DFT results

Calculations on a Cl atom (in CH3AlCl; bonded to Al, and to Ni of the surface) of reacted AlMe2Cl (split into CH3AlCl (on Ni and Si) and CH3 (on Si)) on NiSi(010) (clean surface, Pnma indexing, b = shortest axis) (coverage 0.89 per nm²) with r²SCAN+rVV10 (remark: the thin slab distorts; the surface is metastable, as it has a lower form; other products may be lower) yield an internuclear distance of the chlorine-aluminum bond of 2.21 Å, a length of the Cl-Ni bond to the substrate of 2.43 Å and a perpendicular height above the outermost heavy atom of the adsorbate-free substrate of 2.5 Å.
Calculations on monoclinic (P21/c) Hf0.5Zr0.5O2 with Mg on 6.25% of the cation sites and compensating vacancies on 3.12% of the O sites (clamped to the polar phase's (001) plane at 0% biaxial strain, in its own lowest orientation, one quasi-random Hf15Zr15Mg2O62 cell) with r²SCAN+rVV10 yield an average QTAIM atomic charge of Mg of 1.77 e, an average QTAIM atomic charge of Hf of 2.71 e, an average QTAIM atomic charge of Zr of 2.67 e and an average QTAIM atomic charge of O of -1.36 e.